trigonal ZrHf$_{2}$C$_{3}$ (P$\bar{3}$m1, no. 164), (10$\bar{1}$0) surface, 8.5 Å film; DFT (PBEsol); density of states within about 0.2 eV of the Fermi level 0.640 states/eV per atom
WMoGe2Si2 (C2/m); DFT (PBE); density of states within about 0.2 eV of the Fermi level 0.152 states/eV per atom
trigonal CrMoC$_{2}$ (P$\bar{3}$m1, no. 164); DFT (PBEsol); density of states within about 0.2 eV of the Fermi level 0.443 states/eV per atom; mean Fermi velocity 3.046 10⁵ m/s; shear modulus (Hill average) 243.3 GPa; Young's modulus (Hill average) 595.4 GPa; elastic constant C11 581.1 GPa; elastic constant C12 202.6 GPa
TiP-type ZrAs (P63/mmc); DFT (PBEsol); density of states within about 0.2 eV of the Fermi level 0.302 states/eV per atom
L10 GaMn, (110) surface, 11.3 Å film; DFT (PBEsol); density of states within about 0.2 eV of the Fermi level 0.655 states/eV per atom; spin polarisation near the Fermi level 0.40 %; largest spin moment on one atom 2.913 μB
monoclinic Fe$_{4}$Cr (C2/m, no. 12); DFT (PBE) (remark: doubtful); density of states within about 0.2 eV of the Fermi level 0.831 states/eV per atom; spin polarisation near the Fermi level 30.74 %; largest spin moment on one atom 2.242 μB
hexagonal Nb$_{2}$CN (P$\bar{6}$m2, no. 187), (11$\bar{2}$0) surface, 4.5 Å film; optB88-vdW; density of states within about 0.2 eV of the Fermi level 0.737 states/eV per atom
trigonal GeSe$_{2}$ (P$\bar{3}$m1, no. 164), two-dimensional (2D) nanosheet, 3 layers; DFT-LDA; density of states within about 0.2 eV of the Fermi level 0.318 states/eV per atom